DFT results

Calculations on CO adsorbed on α-cristobalite SiO2(101) with 4.9 NH2 per nm² (coverage 0.61 per nm², intact) with r2SCAN+rVV10 (remark: the surface is metastable, as it has a lower form; at best metastable, as a reacted form is lower in r2SCAN+rVV10) yield a shortest nonbonded distance from adsorbate C to surface H of 2.50 Å and a largest change in C-O bond length on adsorption of 0.000 Å.